Computed values

PET-OMat-S (machine-learned potential) run on BaSi7P10 [P1, #1], (001)-plane biaxial strain: +0.8% finished: average volume per atom = 21 Å^3/atom
HSE06+BSE run on H4MnO2F2 [C2/m], on the lattice of H4CuO2F2 finished: binding energy Eb of the lowest-energy direct exciton = 1.196 eV, reflectance (589 nm) = 4.378 %, optical constant n at 589 nm = 1.529
r2SCAN run on In4BP5 [R3m, #160] finished: formation energy = -0.1 eV atom⁻¹
r2SCAN run on ZnAlPSe [R3m, #160] finished: ΘD (elastic) = 385.8 K
r2SCAN run on SrAuBi [I41md, #109] finished: D_calc = 8.816 g/cm3, mean distance to the closest neighbouring atom = 3.031 Å, lattice constant a = 4.682 Å, cell parameter along the c axis = 16.96 Å, minimum Au–neighbor distance d_min = 2.762 Å
r2SCAN run on TlVN2 [Fd-3m, #227] (remark: doubtful) finished: directionally averaged hole effective mass (harmonic mean) = 0.306 m₀
PBEsol run on LaCoO3 [Imma] finished: magnetic moment per atom = 0.2 Bohr magnetons per atom; vs experiment: LaCoO3 (perovskite, pseudocubic): saturation moment per atom 0.7 μB (10 K, per Co, at 25 kOe in plane; epitaxial film, tensile-strained on SrTiO3/Si(100), SQUID magnetometry)
r2SCAN run on LaNiAs2 [P4/nmm] finished: average volume per atom = 20 Å^3/atom
EAM (force field) run on WAu4 [R-3m, #166] finished: Voigt–Reuss–Hill shear modulus = 30.71 GPa, VRH-averaged elastic modulus E = 86.79 GPa, elastic stiffness constant C11 = 230.7 GPa, elastic stiffness constant C12 = 150.2 GPa, elastic stiffness constant C13 = 129.2 GPa, elastic stiffness constant C33 = 222.2 GPa
HSE06+D3 run on C6H5NO3 [P21/m, #11], under 2 GPa pressure finished: d_max from C to its first coordination shell = 1.491 Å, ΔV/V0 = -10.15 %
r2SCAN run on CSi5 [C222, #21], (010)-plane biaxial strain: +3% finished: lattice constant a = 5.212 Å, length of lattice vector b = 14.81 Å, cell parameter along the c axis = 5.270 Å, D_calc = 2.490 g/cm3, mean distance to the closest neighbouring atom = 2.130 Å, minimum first-shell coordination distance d_min of Si = 2.023 Å
PBEsol+DMFT run on CrPt4NiP [P4/mmm] finished: largest screened d-shell local moment in the paramagnetic phase = 3.475 μB, largest instantaneous d-electron local moment = 3.717 μB